DFT results

* C in Fd-3m, Fe migration by the interstitial mechanism, path: the lowest for long-range travel, charge +1: PBEsol (remark: the same calculation in r2SCAN missed its lab check) migration volume (positive if pressure raises the barrier) 1.4 Å3, biaxial strain sensitivity of the activation energy for migration, (001) plane, tension positive, signed minimum over orientations -137 meV/%, strain derivative of the migration barrier for biaxial strain in the (001) plane (tensile positive), maximum over orientations -36 meV/%, min. dE_m/dε over orientations (uniaxial stress ∥ [110], tensile ε > 0) -91 meV/%, max. dE_m/dε over orientations (uniaxial stress ∥ [110], tensile ε > 0) 56 meV/%
* diamond cubic Si in Fd-3m, Sb migration by the vacancy mechanism, path: the lowest for long-range travel, on Si's site, paired with a vacancy of Si, charge -1: HSE06 (remark: a rival form or path lies close; the same calculation in r2SCAN missed its lab check) migration volume (positive if pressure raises the barrier) -2.9 Å3, biaxial strain sensitivity of the activation energy for migration, (001) plane, tension positive, signed minimum over orientations -130 meV/%, strain derivative of the migration barrier for biaxial strain in the (001) plane (tensile positive), maximum over orientations 98 meV/%, min. dE_m/dε over orientations (uniaxial stress ∥ [110], tensile ε > 0) -61 meV/%, max. dE_m/dε over orientations (uniaxial stress ∥ [110], tensile ε > 0) 50 meV/%
* fcc Ir in Fm-3m, Sn migration by the vacancy mechanism, path: the lowest for long-range travel, on Ir's site, paired with a vacancy of Ir: PBEsol (remark: this method missed its lab check) migration volume (positive if pressure raises the barrier) 3.1 Å3, biaxial strain sensitivity of the activation energy for migration, (111) plane, tension positive, signed minimum over orientations -148 meV/%, strain derivative of the migration barrier for biaxial strain in the (111) plane (tensile positive), maximum over orientations -91 meV/%, min. dE_m/dε over orientations (uniaxial stress ∥ [100], tensile ε > 0) -176 meV/%, max. dE_m/dε over orientations (uniaxial stress ∥ [100], tensile ε > 0) 39 meV/%
* orthorhombic Si$_2$N$_2$O in Cmc2$_1$, interstitial Ti (Ti$_{i}$) diffusion, path: the lowest for long-range travel along one line, charge +2: PBEsol (remark: a rival form or path lies close; not checked against measurements) migration volume (positive if pressure raises the barrier) 7.9 Å3